At the r2SCAN-D4//PBE0-D3(BJ) level, the gas-phase reaction Zr(MeCp)(OiPr)3 → Zr(MeCp)(OH)(OiPr)2 + propene (remark: not checked against measurements) shows a ΔH_rxn at 298 K of 75.7 kJ mol⁻¹.

According to CCSD(T)//ωB97X-D3(BJ), the vapor-phase conversion of Zn(CH3)2 and OH into Zn(CH2)(CH3) and H2O by an abstraction mechanism has a Δ_rH(298 K) of -75.3 kJ mol⁻¹.

At the ωB97M(2)//PBE0-D3(BJ) level, the gas-phase reaction TiCl4 + SiH4 → TiHCl3 + SiH3Cl (remark: not checked against measurements) shows a ΔH_rxn at 298 K of 95.8 kJ mol⁻¹.

According to PBE0-D3(BJ), the gas-phase reaction Ag(OtBu) → Ag(OH) + Me2C=CH2 (remark: not checked against measurements) has a ΔH_rxn at 298 K of 71.8 kJ mol⁻¹ and a molar reaction entropy Δ_rS_m at 298 K and 1 bar of 172 J/(mol K).

At the ωB97M(2)//PBE0-D3(BJ) level, the gas-phase reaction P(OEt)3 → P(OH)(OEt)2 + C2H4 (remark: not checked against measurements) shows a ΔH_rxn at 298 K of 63.8 kJ mol⁻¹.

At the r2SCAN+rVV10//PBE0-D3(BJ) level, the gas-phase reaction CH3C(CH2)NH2 → CH3CCH + NH3 (remark: not checked against measurements) shows a Δ_rH(298 K) of 149.0 kJ mol⁻¹.

At the ωB97M(2)//PBE0-D3(BJ) level, the gas-phase reaction SiPh(OMe)3 + NH3 → Si(NH2)(OMe)3 + C6H6 (remark: not checked against measurements) shows a ΔH_rxn at 298 K of -56.0 kJ mol⁻¹.

According to CCSD(T)//PBE0-D3(BJ), the gas-phase reaction SeH(SH) → Se + H2S (remark: not checked against measurements) has a ΔH_rxn at 298 K of 161.5 kJ mol⁻¹.